Computed values

[rev-vdW-DF2] B2 LuZn (Pm-3m): C44 = 54.47 GPa, Hill-averaged Poisson ratio = 0.268, longitudinal sound speed in the polycrystalline material = 3.547 km s⁻¹, transverse wave speed cT in a polycrystalline solid = 1.997 km s⁻¹, Debye temperature (elastic) = 240.7 K
[PET-OMAD-S (machine-learned potential)] Y4Si2N (I4/mmm): C44 = 39.78 GPa, Hill-averaged Poisson ratio = 0.243, longitudinal sound speed in the polycrystalline material = 5.850 km s⁻¹, transverse wave speed cT in a polycrystalline solid = 3.410 km s⁻¹, Debye temperature (elastic) = 402.4 K
[BEEF-vdW] ScAu2Ga (Fm-3m): C44 = 31.88 GPa, Hill-averaged Poisson ratio = 0.426
[PET-OMAD-S (machine-learned potential)] TiNbRu2 (P4/mmm): C44 = 78.08 GPa, Hill-averaged Poisson ratio = 0.361, longitudinal sound speed in the polycrystalline material = 5.752 km s⁻¹, transverse wave speed cT in a polycrystalline solid = 2.684 km s⁻¹, Debye temperature (elastic) = 366.1 K
[PET-MAD-S 1.6 (machine-learned potential)] HfTa2W3C6 (P4mm): C44 = 114.3 GPa, Hill-averaged Poisson ratio = 0.272, longitudinal sound speed in the polycrystalline material = 5.853 km s⁻¹, transverse wave speed cT in a polycrystalline solid = 3.274 km s⁻¹, Debye temperature (elastic) = 489.9 K
[PBEsol] IrRhAgGa (F-43m): C44 = 84.99 GPa, Hill-averaged Poisson ratio = 0.390, longitudinal sound speed in the polycrystalline material = 4.590 km s⁻¹, transverse wave speed cT in a polycrystalline solid = 1.950 km s⁻¹, Debye temperature (elastic) = 269.7 K
[PET-OMat-S (machine-learned potential)] Ga8N5P3 (P3m1): C44 = 58.05 GPa, Hill-averaged Poisson ratio = 0.257, Vickers hardness (empirical model) = 9.596 GPa, longitudinal sound speed in the polycrystalline material = 6.206 km s⁻¹, transverse wave speed cT in a polycrystalline solid = 3.550 km s⁻¹, Debye temperature (elastic) = 477.9 K
[SevenNet-0 (machine-learned potential)] SrAu2Ga (R-3m): C44 = 18.31 GPa, Hill-averaged Poisson ratio = 0.368, longitudinal sound speed in the polycrystalline material = 2.926 km s⁻¹, transverse wave speed cT in a polycrystalline solid = 1.336 km s⁻¹, Debye temperature (elastic) = 154.7 K